First-principles data

1. Si(111), with one H on each top Si atom, after adsorbing 3.5 HCl per nm², removal of one surface atom as SiCl3(g), 1.15 nm² cell: RPBE//r2SCAN+rVV10 (remark: not checked against measurements; a rebuilt layer, which a real surface needn't reach; an upper bound) removal energy (at the easiest site found, with any ligands taken from the surface) 2.08 eV